1. the reaction Rh(Me-amd)* + O* → Rh* + CH3NC(CH3)(O)NCH3* on Rh(111), Me-amd: N,N'-dimethylacetamidinate: RPBE//rev-vdW-DF2 (remark: this method puts whole depositions too far uphill) ΔrE for separately adsorbed species 1.17 eV
2. SiBr₂Cl(a) → SiBrCl(a) + Br(a) step on the C49-TiSi₂(021) slab terminated by Si (bulk cell with a < c < b): harmonic transition-state theory on rev-vdW-DF2 (remark: this method missed its lab check on barriers) log10 of the forward rate constant in s⁻¹ at 200 °C 8.7, log10 of the forward rate constant in s⁻¹ at 300 °C 9.4, log10 of the forward rate constant in s⁻¹ at 400 °C 10.0, base-10 logarithm of the per-site reverse rate constant in s⁻¹ at 300 °C and unit coverages 2.9
3. bare Mo(110) surface, inhibitor layer of trimethoxy(phenyl)silane (bound by SiPh(OMe)3 → SiC9H13O3* + ½ H2), surface cell area 1.54 nm²: RPBE//r2SCAN+rVV10 (remark: r2SCAN+rVV10 missed its lab check on layers' densities and losses) reaction energy per newly adsorbed molecule as the surface density rises from 0 to 0.7 molecules/nm² -1.01 eV, reaction energy per newly adsorbed molecule as the surface density rises from 0.7 to 1.3 molecules/nm² -0.15 eV, reaction energy per newly adsorbed molecule as the surface density rises from 1.3 to 2 molecules/nm² 1.48 eV
4. brookite TiO2 with 4 Ga for Ti and 2 O vacancies in 8 formula units, lowest-energy configuration found, zero stress: r2SCAN+rVV10 (remark: this method missed its lab check; the rutile cell is probably only metastable; these methods wrongly put other TiO2 phases below rutile; the brookite cell's phonons weren't tested) E − E_rutile -121.1 meV per formula unit